- BiTiRuO6 [P312, no. 149]: r2SCAN meta-GGA hole mass (in the ab plane) 0.63 m_e, hole mass (along c) 0.61 m_e
- RbNiPaSe3 [Cmcm, no. 63]: r²SCAN+rVV10 hole mass (along a) 1.1 m_e, hole mass (along c) 9.8 m_e
- CsLi2HoI6 [R-3, no. 148]: r²SCAN+rVV10 hole mass (in the ab plane) 1.2 m_e
- GeVF4 [Pmn2_1, no. 31]: r²SCAN+U hole mass (along c) 9.7 m_e, hole mass (along b) 13 m_e, hole mass (along a) 46 m_e
- LaTa3O9 [Pnma, no. 62]: r2SCAN meta-GGA hole mass (along c) 2.3 m_e, hole mass (along b) 2.4 m_e, hole mass (along a) 2.9 m_e
- La2Pd2O5 [P4_2/m, no. 84]: r2SCAN meta-GGA hole mass (in the ab plane) 7.2 m_e, hole mass (along c) 2.7 m_e
- C16H20AuN4NaO4S6 [P-1]: r²SCAN+rVV10 hole mass (at 12° from b) 0.55 m_e, hole mass (at 9° from [10−1]) 7.8 m_e
- BaZnOSe [P3m1, no. 156]: r2SCAN meta-GGA hole mass (in the ab plane) 0.62 m_e, hole mass (along c) 1.9 m_e
- Fr3LaBi2O6 [P-3m1]: r²SCAN+rVV10 hole mass (in the ab plane) 2.3 m_e, hole mass (along c) 1.3 m_e
- Sr3Cr2MoO9 [P-3m1]: r²SCAN+U hole mass (in the ab plane) 3.1 m_e, hole mass (along c) 8.9 m_e
- C7H9ClN4O [P-1]: r²SCAN+rVV10 hole mass (at 2° from [1−10]) 6.7 m_e, hole mass (at 34° from [110]) 16 m_e, hole mass (at 15° from the normal to the ab plane) 42 m_e
- AgIrF7 [Pnma, no. 62]: r2SCAN meta-GGA hole mass (along c) 2.0 m_e, hole mass (along b) 6.9 m_e, hole mass (along a) 17 m_e
- CsZn4P3 [P4/mmm, no. 123]: r2SCAN meta-GGA hole mass (in the ab plane) 0.46 m_e, hole mass (along c) 3.5 m_e
- CsTlTiO3 [Cmcm, no. 63]: r2SCAN meta-GGA hole mass (along a) 1.1 m_e, hole mass (along c) 3.7 m_e, hole mass (along b) 10 m_e
- Na3DyEr2S6 [C2/m, no. 12]: r2SCAN meta-GGA hole mass (along a) 0.72 m_e, hole mass (along b) 0.72 m_e, hole mass (normal to the ab plane) 3.2 m_e
- C12H15BrN2O2 [P2_1/m, no. 11]: r²SCAN+rVV10 hole mass (along b) 3.0 m_e, hole mass (at 3° from a) 20 m_e